Simulation summary

La4InCl5 (space group C2/m) was studied in r2SCAN+rVV10, where its V/N equals 31 Å3/atom.
PuHfF7 (space group P21, no. 4) was studied in r2SCAN+U, where its nearest-neighbour bond length d(Hf–F) equals 1.99 angstrom and its nearest-neighbour bond length d(Pu–F) equals 2.28 angstrom.
Within DFT-r2SCAN, Sr2AlGe3 (space group Fmmm, no. 69) is found to have an ε_2^inter(3 eV) of 10 and an ε_2^inter(5 eV) of 7.2.
Within DFT-r2SCAN, SmRu4Sn6 (space group I-42m, no. 121) is found to have a lightness in the CIE L*a*b* color space of 74, an a* (CIELAB colour) of -1, a CIELAB b* of -4 and a C* of 4.
La3Y3Au4 (space group Amm2, no. 38) was studied in DFT-r2SCAN, where its spin contribution to the total magnetic moment with SOC equals 0.44 μB per formula unit.
Within DFT-r2SCAN, Ca2GaSi3 (space group Imm2, no. 44) is found to have a principal component of the electric field gradient at the gallium site of -1.53 ×10²¹ V/m², an asymmetry parameter of the electric field gradient at Ga of 0.38, a magnitude of e²qQ/h at the Ga site of 6.31 MHz and a highest pure quadrupole resonance frequency of gallium of 3.23 MHz.
Au8AlSn2 (space group C2/m, no. 12) was studied in DFT-r2SCAN, where its nearest-neighbour bond length d(Au–Al) equals 2.58 angstrom, its Au–Au nearest-neighbor distance equals 2.77 angstrom and its nearest-neighbour bond length d(Au–Sn) equals 2.80 angstrom.
Rb6Au2S (space group Pnnm, no. 58) was studied in DFT-r2SCAN, where its V/N equals 56 Å3/atom.
Within DFT-r2SCAN, Sc6Rh5Al (space group Immm, no. 71) is found to have a mean atoms-in-molecules (AIM) basin volume for Sc of 10.4 Å^3, a mean atoms-in-molecules (AIM) basin volume for Rh of 24.3 Å^3 and a mean atoms-in-molecules (AIM) basin volume for Al of 19.9 Å^3.
Within DFT-r2SCAN, HfPd2Pt5 (space group Fmmm, no. 69) is found to have a nearest-neighbour bond length d(Pd–Pt) of 2.79 angstrom and a nearest-neighbour bond length d(Hf–Pt) of 2.80 angstrom.
Within r2SCAN + SOC, C4H5N3I2 (space group P-1, no. 2) is found to have a r²SCAN bandgap including SOC of 3.73 eV.
Within r2SCAN+U, CaAgNiF6 (space group C2/c, no. 15) is found to have a nearest-neighbour bond length d(Ni–F) of 1.95 angstrom, a nearest-neighbour bond length d(Ag–F) of 2.14 angstrom and a nearest-neighbour bond length d(Ca–F) of 2.20 angstrom.
Ta2Ru5P (space group Pbam, no. 55) was studied in DFT-r2SCAN, where its electronic DOS at the Fermi energy equals 0.33 per eV per atom.
LiAuO2 (space group I4122, no. 98) was studied in r2SCAN + SOC, where its spin splitting of the valence band equals 140 meV and its conduction-band spin splitting equals 220 meV.
PuAgSn (space group P63/mmc, no. 194) was studied in DFT-r2SCAN, where its N(E_F) with SOC equals 0.96 per eV per atom.
Within DFT-r2SCAN, Y4CuS3 (space group Cmmm) is found to have a ρλ along the worst axis of 21.8 ×10⁻¹⁶ Ω m².